[r2SCAN with HSE06 band edges] Cd3O2S in No. 9, S monovacancy (VS), growth conditions most conducive to defect formation (remark: further charges may be stable): formation energy (charge +2, Fermi level at VBM) = -1.88 eV, formation energy (charge +1, Fermi level at VBM) = -0.79 eV, formation energy (charge 0, Fermi level at VBM) = 0.34 eV
[HSE06] monoclinic HfO2 in P21/c, Sn on Hf's site next to interstitial O (remark: the host may rearrange around Sn_Hf–O_i(-4)): metastable E(-3/-4) - E_VBM = 4.28 eV, metastable E_CBM - E(-3/-4) = 1.41 eV
[HSE06] zinc-blende AlAs in F-43m, Si on Al's site next to a vacancy of Al (remark: Si_Al–v_Al can rearrange into a lower defect; shallow levels aren't counted): highest stable q = 1 e, minimum stable charge = -2 e
[r2SCAN] ZrNiAl in No. 189, (11-21) face, outermost layer NiAl, subsurface Zr: E_vac − E_F = 4.39 eV
[r2SCAN+U] SrCo2(PO4)2 in P-1, neutral Sr vacancy, Sr-rich: formation enthalpy = 10.47 eV
[r2SCAN] Sc3RuGa2 in No. 123, (101) face, outermost layer ScGa, subsurface ScRu: out-of-plane displacement of outer gallium atoms (positive away from the slab centre) = -0.10 Å, out-of-plane displacement of outer scandium atoms (positive away from the slab centre) = 0.07 Å
[r2SCAN] SrGaSbO in No. 186, (11-20) face, outermost layer SrGaSbO, subsurface SrGaSbO: out-of-plane displacement of outer strontium atoms (positive away from the slab centre) = -0.16 Å, out-of-plane displacement of outer gallium atoms (positive away from the slab centre) = -0.53 Å, out-of-plane displacement of outer antimony atoms (positive away from the slab centre) = 0.39 Å, out-of-plane displacement of outer oxygen atoms (positive away from the slab centre) = -0.60 Å
[r2SCAN+rVV10] AgMgBr4 in No. 2: E_exf per unit area = 12.4 meV Å⁻², exfoliation energy per atom = 54 meV atom⁻¹, depth of the monolayer valence band maximum below the vacuum level = 6.84 eV, 1L electron affinity = 6.43 eV
[r2SCAN with HSE06 band edges] LiScO2 in I41/amd, N on O's site: E(+3/+2) - E_VBM = 0.59 eV, E_CBM - E(+3/+2) = 5.16 eV, E(+2/+1) - E_VBM = 1.24 eV, E_CBM - E(+2/+1) = 4.52 eV, E(+1/0) - E_VBM = 1.39 eV, E_CBM - E(+1/0) = 4.37 eV
[r2SCAN] MgPdO3 in R3c, (10-14) surface, ending in half a plane of O over O and Pd: E_vac − E_F = 6.38 eV
[r2SCAN] SrTi(PO4)2 in No. 15, (311) face, outermost layer a half layer of O, subsurface a half layer of O and O, from the bulk band edges: CBM depth below vacuum = 4.98 eV
[HSE06] beta-InSe, F substitutional on Se (FSe) (remark: further charges may be stable): E(+1/-1) - E_VBM = 0.95 eV, E_CBM - E(+1/-1) = 0.25 eV
[HSE06] Sr2.2Ba0.8V2O8 in No. 166, random-alloy phase (remark: The cell didn't keep the structure that is given, since the atoms of one kind of site moved 0.18 Å together, so its values are those of a distorted form): calculated bandgap = 5.33 eV
[r2SCAN with HSE06 band edges] CaAlO(BO3) in No. 37, antisite B on the Al sublattice (BAl), growth conditions most conducive to defect formation: formation energy ΔE_f with the Fermi level at the center of the bandgap = 0.39 eV
[DD-RSH-CAM] Ti2SnO6 in No. 162, Al substitutional on Sn (AlSn): E(0/-1) - E_VBM = 1.69 eV, E_CBM - E(0/-1) = 2.68 eV
[r2SCAN with HSE06 band edges] Y4Hf3O12 in P-1, interstitial Hf (remark: further charges may be stable): E(+4/+2) - E_VBM = 4.33 eV, E_CBM - E(+4/+2) = 1.79 eV, E(+2/+1) - E_VBM = 4.81 eV, E_CBM - E(+2/+1) = 1.31 eV, E(+1/0) - E_VBM = 5.11 eV, E_CBM - E(+1/0) = 1.01 eV